{"formula": "CuCl(110)", "case": "reaction Cu* + SMe2(g) → Cu(SMe2)* at a top Cu atom (originally bonded to 3 Cl), 1.60 nm² cell", "xc": "r2SCAN+rVV10", "remark": "not checked against measurements; the whole slab distorted, so it may not be the real surface", "reaction energy of the ligand's uptake [eV]": -1.13}
{"formula": "(100) HfF₄ surface", "case": "reaction Hf(OH)3* + F* + H2O(g) → Hf(OH)4* + HF(g) at a top Hf atom (originally bonded to 6 F), 1.52 nm² surface cell", "xc": "rev-vdW-DF2//r2SCAN+rVV10", "remark": "not checked against measurements", "reaction energy of the ligand's uptake [eV]": 0.38}
{"formula": "SrF2(111)", "case": "reaction Sr* + NH3(g) → Sr(NH3)* at a top Sr atom (originally bonded to 7 F), 1.29 nm² cell", "xc": "ωB97M-V//r2SCAN+rVV10", "remark": "not checked against measurements", "reaction energy of the ligand's uptake [eV]": -0.54}
{"formula": "bare bixbyite Y2O3(111)", "case": "reaction YCl3* + en(g) → YCl3(en)* (en = ethylenediamine) at a top Y atom (originally bonded to 5 O), 1.94 nm² cell", "xc": "RPBE//r2SCAN+rVV10", "remark": "not checked against measurements; a state may be metastable", "reaction energy of the ligand's uptake [eV]": -0.24}
{"formula": "ZnF2(110)", "case": "reaction Zn(CF3COO)* + F* + CF3COOH(g) → Zn(CF3COO)2* + HF(g) at a top Zn atom (originally bonded to 5 F), 1.65 nm² cell", "xc": "RPBE//r2SCAN+rVV10", "remark": "not checked against measurements; a state may be metastable", "reaction energy of the ligand's uptake [eV]": 0.96}
{"formula": "fluorinated monoclinic HfO2(-111), with 18.3 F per nm²", "case": "reaction Hf* + F* + CH3SH(g) → Hf(SCH3)* + HF(g) at a top Hf atom (originally bonded to 6 F; already out on the surface, 6.3 Å from its lattice site), in a rebuilt form of the surface, 1.31 nm² cell", "xc": "ωB97M-V//r2SCAN+rVV10", "remark": "not checked against measurements; the surface has many rebuilt forms, and lower ones may exist; the surface is metastable, as it has a lower form", "reaction energy of the ligand's uptake [eV]": 0.93}
{"formula": "glassy ZrF₄", "case": "reaction Zr* + pyridine(g) → Zr(py)* (py = pyridine) at a top Zr atom (originally bonded to 6 F), 1.39 nm² surface cell", "xc": "HSE06-D3(BJ)//r2SCAN+rVV10", "remark": "not checked against measurements; one site of one small amorphous model", "reaction energy of the ligand's uptake [eV]": -1.52}
{"formula": "(0001) surface of GaN with an Cl : top-Ga ratio of 3 : 4", "case": "reaction Ga(HCOO)* + Cl* + HCOOH(g) → Ga(HCOO)2* + HCl(g) at a top Ga atom (originally bonded to 3 N and 2 Cl), 1.05 nm² surface cell", "xc": "RPBE//r2SCAN+rVV10", "remark": "not checked against measurements; a state may be metastable; the polar slab has an unscreened field", "reaction energy of the ligand's uptake [eV]": 2.45}
{"formula": "ScF3(100) at its fivefold site", "case": "reaction Sc(C2H5)* + F* + C2H6(g) → Sc(C2H5)2* + HF(g) at a top Sc atom (originally bonded to 5 F), 1.62 nm² cell", "xc": "rev-vdW-DF2//r2SCAN+rVV10", "remark": "not checked against measurements; includes a rearrangement of the surface", "reaction energy of the ligand's uptake [eV]": 2.49}
{"formula": "GaF3(01-12) with one added GaF3 unit", "case": "reaction Ga* + F* + Ga(NMe2)3(g) → Ga(NMe2)* + GaF(NMe2)2(g) at the added Ga atom (originally bonded to 6 F), 2.01 nm² cell", "xc": "HSE06-D3(BJ)//r2SCAN+rVV10", "remark": "not checked against measurements; a state may be metastable", "reaction energy of the ligand's uptake [eV]": -1.07}
{"formula": "clean rutile GeO₂(110) surface", "case": "reaction Ge(acac)2* + Hacac(g) → Ge(acac)3* + H* (on O) at a top Ge atom (originally bonded to 5 O), 1.43 nm² surface cell", "xc": "rev-vdW-DF2//r2SCAN+rVV10", "remark": "not checked against measurements; a state may be metastable; crowded by its periodic images; sensitive to the slab's thickness", "reaction energy of the ligand's uptake [eV]": -1.19}
{"formula": "α-AlF₃ (11-20) surface", "case": "reaction Al(C2H5)* + F* + Zn(C2H5)2(g) → Al(C2H5)2* + ZnF(C2H5)(g) at a top Al atom (originally bonded to 5 F), 1.39 nm² surface cell", "xc": "r2SCAN+rVV10", "remark": "not checked against measurements; a state may be metastable", "reaction energy of the ligand's uptake [eV]": 2.15}
{"formula": "HfF₄ (100) with one HfF₄ unit added", "case": "reaction Hf* + F* + HNMe2(g) → Hf(NMe2)* + HF(g) at the added Hf atom (originally bonded to 6 F), 1.52 nm² surface cell", "xc": "rev-vdW-DF2//r2SCAN+rVV10", "remark": "not checked against measurements", "reaction energy of the ligand's uptake [eV]": 0.76}
{"formula": "(001) SnF₄ surface", "case": "reaction Sn(NMe2)3* + F* + HNMe2(g) → Sn(NMe2)4* + HF(g) at a top Sn atom (originally bonded to 6 F), 1.65 nm² surface cell", "xc": "HSE06-D3(BJ)//r2SCAN+rVV10", "remark": "not checked against measurements; a state may be metastable", "reaction energy of the ligand's uptake [eV]": 0.51}
{"formula": "clean (111) surface of bixbyite Sc₂O₃", "case": "reaction Sc(CH3COO)* + CH3COOH(g) → Sc(CH3COO)2* + H* (on O) at a top Sc atom (originally bonded to 5 O), 1.67 nm² surface cell", "xc": "HSE06-D3(BJ)//r2SCAN+rVV10", "remark": "not checked against measurements; a state may be metastable", "reaction energy of the ligand's uptake [eV]": -2.14}
{"formula": "(10-14) MgCl₂ surface", "case": "reaction Mg* + SMe2(g) → Mg(SMe2)* at a top Mg atom (originally bonded to 5 Cl), 1.56 nm² surface cell", "xc": "ωB97M-V//r2SCAN+rVV10", "remark": "not checked against measurements", "reaction energy of the ligand's uptake [eV]": -0.93}
{"formula": "pristine CaO(100) surface", "case": "reaction CaCl2* + NH3(g) → CaCl2(NH3)* at a top Ca atom (originally bonded to 5 O), 1.37 nm² surface cell", "xc": "rev-vdW-DF2//r2SCAN+rVV10", "remark": "not checked against measurements; a state may be metastable", "reaction energy of the ligand's uptake [eV]": -0.14}
{"formula": "bare CoO(100)", "case": "reaction Co* + CF3COOH(g) → Co(CF3COO)* + H* (on O) at a top Co atom (originally bonded to 5 O), 1.42 nm² cell", "xc": "rev-vdW-DF2//r2SCAN+rVV10", "remark": "not checked against measurements; its electronic state is in doubt", "reaction energy of the ligand's uptake [eV]": -1.46}
{"formula": "CuCl2(001)", "case": "reaction Cu(OiPr)* + Cl* + iPrOH(g) → Cu(OiPr)2* + HCl(g) at a top Cu atom (originally bonded to 4 Cl), 1.67 nm² cell", "xc": "rev-vdW-DF2//r2SCAN+rVV10", "remark": "not checked against measurements; a lower magnetic state may exist; a state may be metastable; its electronic state is in doubt", "reaction energy of the ligand's uptake [eV]": 0.88}
{"formula": "pristine MgO(100) surface", "case": "reaction Mg(SCH3)* + CH3SH(g) → Mg(SCH3)2* + H* (on O) at a top Mg atom (originally bonded to 5 O), 1.41 nm² surface cell", "xc": "ωB97M-V//r2SCAN+rVV10", "remark": "not checked against measurements; a state may be metastable", "reaction energy of the ligand's uptake [eV]": -0.19}
{"formula": "fluorinated α-Al2O3(0001), with 10.2 F per nm²", "case": "reaction Al(NH2)2* + F* + NH3(g) → Al(NH2)3* + HF(g) at a top Al atom (originally bonded to 3 F and 3 O), in a rebuilt form of the surface, 1.37 nm² cell", "xc": "ωB97M-V//r2SCAN+rVV10", "remark": "not checked against measurements; the surface has many rebuilt forms, and lower ones may exist", "reaction energy of the ligand's uptake [eV]": 0.85}
{"formula": "YF3(010)", "case": "reaction YI* + F* + HI(g) → YI2* + HF(g) at a top Y atom (originally bonded to 8 F), 1.66 nm² cell", "xc": "HSE06-D3(BJ)//r2SCAN+rVV10", "remark": "not checked against measurements", "reaction energy of the ligand's uptake [eV]": -0.06}
{"formula": "pristine CuO(111) surface", "case": "reaction Cu* + Hacnac(g) → Cu(acnac)* + H* (on O) (acnac = 4-iminopent-2-en-2-olate) at a top Cu atom (originally bonded to 3 O), 1.39 nm² surface cell", "xc": "RPBE//r2SCAN+rVV10", "remark": "not checked against measurements; its electronic state is in doubt; r2SCAN+rVV10 distorts this crystal's cell", "reaction energy of the ligand's uptake [eV]": 0.05}
{"formula": "(10-14) CoCl₂ surface", "case": "reaction Co(dmae)* + Cl* + Hdmae(g) → Co(dmae)2* + HCl(g) (dmae = 2-dimethylaminoethoxide) at a top Co atom (originally bonded to 5 Cl), 1.49 nm² surface cell", "xc": "ωB97M-V//r2SCAN+rVV10", "remark": "not checked against measurements", "reaction energy of the ligand's uptake [eV]": -0.36}
{"formula": "amorphous SiO₂ (1.4 free OH per nm²)", "case": "reaction Si* + CH3SH(g) → Si(SCH3)* + H* (on O) at a top Si atom (originally bonded to 4 O), 1.45 nm² surface cell", "xc": "HSE06-D3(BJ)//r2SCAN+rVV10", "remark": "not checked against measurements; a state may be metastable; another Si also takes a fifth neighbour, which the equation doesn't show; one patch of a glass that a learned potential made; the site is in a strained three-membered ring; the surface is metastable, as it has a lower form", "reaction energy of the ligand's uptake [eV]": -1.46}
{"formula": "(111) CaF₂ surface", "case": "reaction Ca* + CO(g) → Ca(CO)* at a top Ca atom (originally bonded to 7 F), 1.52 nm² surface cell", "xc": "rev-vdW-DF2//r2SCAN+rVV10", "remark": "not checked against measurements", "reaction energy of the ligand's uptake [eV]": -0.21}
{"formula": "(110) NiF₂ surface", "case": "reaction Ni* + F* + HI(g) → NiI* + HF(g) at a top Ni atom (originally bonded to 5 F), 1.20 nm² surface cell", "xc": "ωB97M-V//r2SCAN+rVV10", "remark": "not checked against measurements", "reaction energy of the ligand's uptake [eV]": -0.41}
{"formula": "(111) CdF₂ surface", "case": "reaction Cd* + F* + SiBr4(g) → CdBr* + SiFBr3(g) at a top Cd atom (originally bonded to 7 F), 1.50 nm² surface cell", "xc": "rev-vdW-DF2//r2SCAN+rVV10", "remark": "not checked against measurements", "reaction energy of the ligand's uptake [eV]": -1.46}